DFT results

- fluorine-terminated MgO(111) slab with 13.1 bridging F per nm², modified by substituting 2 F for each of 4.4 O atoms per nm², A = 0.92 nm² per surface cell: r2SCAN+rVV10 (remark: a rebuilt layer, which a real surface needn't reach; from a provisional projection) ⟨ICOHP⟩ of F–Mg bonds for an added F atom bound to 4 Mg with at least one of them over 0.6 Å higher than itself -1.04 eV, average order of the F–Mg bonds as given by ICOBI for introduced fluorine (coordinated by 4 Mg, at least one exceeding its height by more than 0.6 Å) 0.08